Ta2VCo2Mo in C2/m by DFT (r2SCAN) → density of states within about 0.2 eV of the Fermi level 1.181 states/eV per atom
Rb4HCl2Br in P2/m, -1% uniaxial strain along [100] by B1WC → calculated band gap 4.64 eV
VRh₂ in No. 63 by hybrid DFT (HSE06) → density of states within about 0.2 eV of the Fermi level 0.632 states/eV per atom
BaLaRu₂Ge₂ in No. 99 by hybrid DFT (HSE06) → bulk modulus 40 GPa